Computed values

CdPdO2 [Pmna], (110) surface, 7.0 Å film by DFT (r2SCAN) (remark: doubtful: it includes the strain energy of another functional's geometry) → surface energy σ 1.11 J m⁻²
BiIn2(11-20) surface [#187], 8.1 Å thin film by DFT (PBEsol) → mean NN distance 3.117 Å, slab thickness d between the centres of the outermost atoms 5.465 Å, separation of the closest pair of atoms 3.000 Å